DFT results

Within scalar-relativistic PBE0, the isolated neutral Cu–Tc diatomic system (lowest electronic state found, relative to the separate atoms) (remark: not checked against measurements) is found to have a pair interaction energy at an interatomic distance of 0.7 Å of 561.4 eV, a pair interaction energy at an interatomic distance of 0.8 Å of 322.1 eV, a pair interaction energy at an interatomic distance of 0.9 Å of 193.3 eV, a pair interaction energy at an interatomic distance of 1 Å of 119.0 eV, a pair interaction energy at an interatomic distance of 1.1 Å of 73.98 eV and a pair interaction energy at an interatomic distance of 1.2 Å of 46.27 eV.
the gas-phase dissociative ionization e⁻ + MoCl4(NEtMe) → MoCl4 + NEtMe⁺ (rearranged) + 2 e⁻ was studied in r²SCAN-D4//ωB97X-D3(BJ) (remark: not checked against measurements), where its minimum energy thermochemically required for the reaction at 0 K equals 7.15 eV.
Within LC-ωPBE-D3(BJ)/SMD//B3LYP-D4, H3PO4 attack on a Si(OH)3-NHBH2 cluster representing SiBN with Si–N bond rupture in aqueous medium (3 further explicit waters, etchant at 1 mol/L, an alternative to the lowest path found, associative path) (remark: this method missed its lab check; ωB97M-V's Si-N barriers are far below those from measured etch rates) is found to have a Gibbs energy of activation at 25 °C taken as the largest increase from the reactants or any preceding minimum of 100.2 kJ mol⁻¹.
Within PBEsol on r²SCAN+rVV10 geometries, Ta in place of Hf paired with N in place of O at the 180° domain wall on (010) in polar orthorhombic (Pca21) HfO2 (with the tetragonal pattern reversed and the polar layers in register, which is locally Pbca, charge 0, defect at (0, 0, 0) and (0.25, -0.25, -0.25) of the non-polar parent's cell, 3-fold O site, one defect per 53 Å² of wall, wall moving with oxygen crossing the cation plane) (remark: not checked against measurements) is found to have an energy barrier for the domain wall to step through the defect in the easier direction of 0.819 eV, a migration barrier for the domain-wall step through the defect, harder direction of 1.150 eV, an overall activation energy for the domain wall to cross the defect, easier direction of 0.819 eV, an E_a for domain-wall motion past the defect (overall, hard direction) of 1.198 eV and an activation energy for motion of an equal area of pristine domain wall of 0.806 eV.
Within r²SCAN+rVV10, MeNH2 adsorbed on Si(100)-(2×1), with one OH and one H on each dimer, and every OH on the same side of the row (coverage 0.85 per nm², intact) (remark: not checked against measurements) is found to have an adsorption energy E_ads (negative = exothermic) of -0.81 eV.
Within DFT-HSE06, the V_N–C_N pair in aluminum nitride (AlN) (charge +3, spin 1/2, about Cs symmetry, nucleus: Al with 4 N at 1.88 to 1.92 Å, 4.82 Å from the atom with the most spin, mean of 2 alike) (remark: the isotropic part lacks core polarization) is found to have a ²⁷Al Fermi contact coupling A_iso of 4.94 MHz and a ²⁷Al dipolar hyperfine coupling b (A_∥ = a_iso + 2b) of 1.61 MHz.
an isolated pair of neutral Rh and Os atoms (lowest electronic state found, classical scattering by the repulsive part of the potential, by centre-of-mass energy) was studied in scalar-relativistic MP2 (remark: not checked against measurements; less sure, as one determinant describes the pair poorly; far from CCSD(T), as second order isn't enough), where its momentum-transfer cross section at 100 eV equals 4.82 Å².
Within optB88-vdW//r²SCAN+rVV10, the reaction Mo(cht)(CO)3 → Mo(cht)(CO)2* + CO (Mo(cht)(CO)3 = tricarbonyl(cycloheptatriene)molybdenum) at a full inhibitor layer of acetic acid (bound by AcOH + OH* → C2H3O2* + H2O; 5.4 per nm²) on amorphous Al2O3 with 7.2 OH/nm² (1.11 nm² cell) (remark: not checked against measurements; a surface atom is drawn up, over an unknown barrier; from a constrained structure, not a true saddle; one patch of a glass that a learned potential made; the reference layer relaxed to a lower form; the slab has a lower form) is found to have an E_TS relative to the separated reactants of 2.83 eV, a surface reaction barrier starting from the adsorbed state of 3.71 eV and a ΔE‡ shift of the TS level by the inhibitor (inhibited − uninhibited, best site on each) of 2.68 eV.
Within transition-state theory on HSE06-D3(BJ)//r²SCAN+rVV10, bis(ethylcyclopentadienyl)ruthenium adsorbed on a full inhibitor layer of (diethylamino)trimethylsilane (bound by SiMe3(NEt2) + H* → SiC3H9* + C4H11N; 2.8 per nm²), less one molecule per cell, on amorphous SiO2 with 4.1 OH per nm² (1.45 nm² cell, gas at 10 Pa) (remark: not checked against measurements; one patch of a glass that a learned potential made; the slab has a lower form; with estimated vibrations) is found to have a log10 of the equilibrium fractional coverage by the intact molecule at 250 °C, ignoring reactions of -6.4.
the gas-phase ion-pair formation e⁻ + ZrMeCl2 → ZrCl2⁺ + CH3⁻ + e⁻ was studied in r²SCAN-D4//ωB97X-D3(BJ) (remark: not checked against measurements), where its minimum energy thermochemically required for the reaction at 0 K equals 10.31 eV.
Within LAK on r²SCAN geometries, an In atom (bonded to 5 O and 1 H; to 6 O without the defect; 1.95 Å from the defect) at interstitial H (charge -1; as H on metal; nearest metals Zn at 1.9 Å, In at 1.9 Å, Ga at 2.6 Å, In at 2.8 Å and Zn at 2.8 Å) in amorphous In-Ga-Zn oxide (In:Ga:Zn = 1:3:2) (remark: such values missed their lab check, which had only other elements; a learned potential made the glass; usually not the lowest form at this charge; includes a lasting rearrangement of the glass) is found to have a ¹¹⁵In C_Q of 160 MHz.
Within DFT-PBEsol, aluminum–zirconium divacancy in tetragonal zirconium trialuminide (Al3Zr) (I4/mmm) (D023 structure) (remark: not checked against measurements) is found to have an E_bind for Al vacancy and Zr vacancy (isolated defects minus complex) of 0.10 eV.
Sn adatom on a free-standing 1T-ZrS2 monolayer with a nearest-neighbour S divacancy across the layer, one vacancy in the top and one in the bottom face was studied in r²SCAN+rVV10 (remark: not checked against measurements; may not be converged; the empty opening is metastable; assumes that the spin changes freely), where its through-plane migration barrier across the sheet from the landing site equals 0.58 eV.
Within HSE06 on r²SCAN geometries, a Ga atom (neighbours O at 1.81, 1.82 and 1.91 Å; nearest metal In at 3.10 Å; 1.69 Å from the defect) with the most spin in its sphere at an O vacancy (charge +1; the missing O was bonded to 2 In and 1 Ga; nearest metals Ga at 1.7 Å, In at 2.0 Å, In at 2.3 Å, Ga at 3.3 Å and Zn at 3.8 Å) in low-density amorphous structure of InGaZnO4 at 4.75 grams per cubic centimetre (remark: not checked against measurements; a learned potential made the glass; this method's Ga and In couplings were 30 to 70% too small in two measured radicals; the isotropic part lacks core polarization; this form is never the stable one in HSE06) is found to have an isotropic hyperfine parameter for ⁶⁹Ga of 940 MHz, a smallest-magnitude ⁶⁹Ga A-tensor principal value of 895 MHz, a principal value of A(⁶⁹Ga) with the second-largest magnitude of 898 MHz and a ⁶⁹Ga hyperfine coupling A_zz (largest-magnitude principal value) of 1026 MHz.
SiHOH* dissociation into OH* and SiH* on Mo(111) was studied in rev-vdW-DF2 (remark: not checked against measurements), where its reaction energy for separately adsorbed reactants and products equals -0.26 eV.
the acid dissociation [Ge(OH)2(H2O)] ⇌ [Ge(OH)3]⁻ + H⁺ in water was studied in ωB97M-V/SMD//B3LYP-D4 with 12 explicit outer waters plus a DLPNO-CCSD(T) correction found without them (remark: the same calculation in ωB97M-V/SMD missed its lab check; the method's mean absolute error on like measurements is 1.9 log units), where its pKa (25 °C) equals 8.2.
Within rev-vdW-DF2, the in-plane V_Se–V_Se complex in freestanding single-layer 2H-WSe2 (remark: not checked against measurements) is found to have a formation energy in the neutral charge state (μ_Se from bulk Se) of 5.32 eV, a neutral defect formation energy (W-rich) of 3.84 eV and a neutral defect formation energy (Se-rich) of 5.32 eV.
Within ωB97M-V//PBE0-D3(BJ), the gas-phase reaction Si(nPr)(NMe2)3 → Si(NMe2)3 + nPr is found to have a bond dissociation enthalpy, ΔH_298 of 381.8 kJ mol⁻¹, a reaction Gibbs free energy at 298 K and 1 bar of 317 kJ mol⁻¹, a reaction Gibbs free energy at 500 K and 1 bar of 272 kJ mol⁻¹ and a reaction Gibbs free energy at 700 K and 1 bar of 228 kJ mol⁻¹.
NH3 attack on an Al(OH)2(H2O)-NHAl(OH)2(H2O) cluster representing AlN with Al–N bond rupture in aqueous medium (3 further explicit waters, etchant at 1 mol/L, a path on which the metal first binds the new group) was studied in ωB97M-V/SMD//B3LYP-D4 (remark: this method missed its lab check; includes the metal's uptake of water; the metal may hold too few waters; forms with a further bridge, which can be much lower, were left out), where its electronic energy of the reactant complex relative to the isolated reactants equals -105.1 kJ mol⁻¹, its electronic energy of the first transition state (Al-N bond formation) relative to the separated reactants equals -53.8 kJ mol⁻¹, its INT electronic energy vs. separated reactants (non-water ligand added to metal, target bond unbroken) equals -96.9 kJ mol⁻¹, its TS2 electronic energy (Al-N bond breaks, vs. free reactants) equals -34.4 kJ mol⁻¹ and its electronic energy of the product complex relative to the isolated reactants equals -111.6 kJ mol⁻¹.
CHC* → C2* + H* on the (110) surface of IrAl was studied in non-spin-polarized r²SCAN+rVV10//rev-vdW-DF2 (remark: the same calculation in rev-vdW-DF2 missed its lab check; these minima needn't be the lowest), where its forward reaction barrier relative to the local minimum directly before the TS equals 1.070 eV and its reverse reaction barrier, E_b,rev, from the minimum reached by downhill relaxation from the TS to the product side equals 0.883 eV.
Within ωB97M-V/SMD//B3LYP-D4, the aqueous HO2⁻ etch step that breaks the Si-O bond of the SiO2 model cluster Si(OSiH3)2F-OSiH3 but not the etchant's O-O bond (3 further explicit waters, etchant at 1 mol/L, associative path) (remark: this method missed its lab check) is found to have a ΔG‡(25 °C, largest rise from reactants or any earlier minimum, incl. off-path) of 69.8 kJ mol⁻¹, a decadic logarithm of the Eyring–Polanyi rate per bond in s⁻¹ at 25 °C with etchant at 1 mol dm⁻³ of 0.6 and a log10 of the bimolecular Eyring rate constant per bond (L mol⁻¹ s⁻¹, 25 °C, dilute limit) of 4.4.
Within LAK on r²SCAN geometries, an O atom (bonded to 1 In and 2 Ga; 3.65 Å from the defect) at an O vacancy holding two H (charge +2; as one H on metal and a hydroxyl; the missing O was bonded to 1 In and 2 Zn; nearest metals Zn at 1.9 Å, In at 2.2 Å, Zn at 2.4 Å, In at 3.1 Å and Zn at 3.6 Å) in amorphous In-Ga-Zn-O (In:Ga:Zn = 2:1:3) (remark: such values missed their lab check; a learned potential made the glass) is found to have an electric quadrupole coupling constant C_Q of the O-17 nucleus of 4.80 MHz.
A Ge_Si center in β-silicon nitride (P63/m) (net spin 1 μB at charge -1 and 0 μB at charge -2) was studied in DFT-r2SCAN (remark: one charge is never the lowest (negative U); it has rearranged away from the named sites; such energies were too low in their lab check), where its vertical photoionization energy for electron emission from charge state -2 equals 3.51 eV and its vertical emission energy for radiative capture of a hole by the defect in charge state -2 equals 1.47 eV.
Within r²SCAN+rVV10, Mo on S's site in free-standing monolayer MoS2 (2H) under 2% biaxial compression (remark: not checked against measurements) is found to have a formation energy of the uncharged defect relative to body-centred cubic molybdenum and alpha-sulfur of 5.06 eV, a neutral defect formation energy (Mo-rich) of 3.69 eV and a neutral defect formation energy (S-rich) of 7.79 eV.
F_i diffusion in cubic trinickel silicide (Ni3Si) (Pm-3m) (under 1 bar each of HF and H2, as if the solution stayed dilute and no compound formed) was studied in r²SCAN+rVV10 + harmonic transition-state theory on rescaled r²SCAN geometries and vibrations (remark: not checked against measurements), where its log10 permeability in atoms/(m·s) at 100 °C equals -56.6, its log10 permeability in atoms/(m·s) at 400 °C equals -23.2 and its log10 permeability in atoms/(m·s) at 800 °C equals -7.6.
*MoO(NH2)Cl3 + *H → *MoO(NH2)Cl2 + *HCl over Mo/N-terminated β-phase Mo2N(001) was studied in rev-vdW-DF2 (remark: this method puts whole depositions too far uphill), where its reaction energy for separately adsorbed reactants and products equals 1.15 eV.
Within DFT-r2SCAN, the polar Pca2₁ phase of ZrO2 with 6.25 cat.% Si ((001) film at -3% biaxial strain, one quasi-random Zr30Si2O64 cell, single domain, axis 1 the long one and 3 along the polarization as counted from fluorite) (remark: not checked against measurements) is found to have a piezoelectric modulus e31 of -0.71 C/m², a piezoelectric modulus e32 of -1.90 C/m², a piezoelectric modulus e15 of 0.10 C/m² and a piezoelectric modulus e24 of 0.94 C/m².
Within DFT-r2SCAN, Sn solute atom at the [1-10]-axis Σ11 symmetric tilt CSL boundary on the (113) plane of fcc Rh (substituting for Rh 2.3 Å from the boundary plane, one solute atom per 0.84 nm²) (remark: this method missed its lab check) is found to have an impurity segregation energy with respect to the substitutional position in bulk Rh (negative = attractive) of 0.03 eV.
Within rev-vdW-DF2, Ge substituting for one Ru atom at a depth of 2.1 Å in Ru(0001) is found to have a h_Ge above the clean-surface top atomic plane of -2.08 Å, a deviation of the germanium atom from the regular lattice position of 0.02 Å, a shortest Ge–Ru distance of 2.60 Å, a Bader charge of the germanium atom of 0.33 e and a maximum host-atom displacement of 0.05 Å.
Within TASK on r²SCAN+rVV10 geometries, a polar Pca2_1 Hf0.5Zr0.5O2(111) slab between the (0001) faces of two ruthenium electrodes shorted together (6 cation planes thick, ordered alloy, hcp Ru strained to fit the film, abrupt single-domain model, polarization counted from cubic fluorite, with 1/4 O added for each outermost cation at its top interface, polarized away from the top interface) (remark: not checked against measurements) is found to have an electric field across the film thickness (negative when opposing the polarisation) of 1.1 MV/cm.
the aqueous conversion of [TiO(OH)4]²⁻ (distorted square pyramidal, singlet) to [TiO2(OH)2]²⁻ (tetrahedral, singlet) (balanced by liquid water) was studied in PBE0-D3(BJ)/SMD//B3LYP-D4 with no outer waters (remark: not checked against measurements), where its change in standard Gibbs free energy at 25 °C equals 13.7 kJ mol⁻¹.
Within HSE06 + Boltzmann transport with a constant mean free path, orthorhombic LaMgRh (Pnma) (r2SCAN structure, axes b < a < c) (remark: the same calculation in r2SCAN missed its lab check; so anisotropic that a polycrystal's value can lie far from the mean) is found to have an ordinary R_H (B ∥ a, B → 0, 295 K) of -7.57 ×10⁻¹⁰ m³/C, an ordinary Hall effect (OHE) coefficient in a weak b-axis magnetic field at 295 K (negative for electrons) of -6.26 ×10⁻¹⁰ m³/C, a normal Hall coefficient at 295 K in a weak magnetic field parallel to c (negative for n-type conduction) of -0.554 ×10⁻¹⁰ m³/C and an orientation-averaged normal Hall coefficient at 295 K (low field, negative for n-type conduction) of -4.79 ×10⁻¹⁰ m³/C.